Calculated properties

optB88-vdW run on V6CoPd (Pm-3, #200) (remark: doubtful: it includes the strain energy of another functional's geometry) finished: enthalpy of mixing ΔH_mix from the Pm-3n end members V3Co and V3Pd = 15.65 meV atom⁻¹